[PBEsol ΔSCF on r2SCAN+rVV10 geometries] clean (110)-oriented RuAl surface, surface Ru atom (bonded to 6 Al and 4 Ru, and to N and Al of the adsorbate; 0.2 Å above the adsorbate-free surface's top heavy atom; one of 2 alike) beside intact adsorbed Al(NMe2)3, θ = 1.00 nm⁻² (remark: its lab check passed, but had no case like this; its calibration, in a metal, may not carry over): Ru 3d5/2 binding energy (referenced to the Fermi level, calibrated to one measured line) = 278.95 eV
[PBEsol ΔSCF on r2SCAN+rVV10 geometries] clean Ru(0001), surface Ru atom (bonded to 9 Ru, and to O of the adsorbate; level with the adsorbate-free surface's top heavy atom; one of 2 alike) beside intact adsorbed HCHO, θ = 0.99 nm⁻²: Ru 3d5/2 binding energy (referenced to the Fermi level, calibrated to one measured line) = 279.82 eV, Ru 3d5/2 binding energy shift relative to the substrate peak = -0.17 eV